Calculated properties

crystal & space group & case & theory & average DOS within approximately ±0.2 eV of the Fermi level [states/eV per atom] \\
\hline
Al$_{2}$AsN & Cm, monoclinic & +1% isotropic strain within the (010) plane & revTPSS & 0.051 \\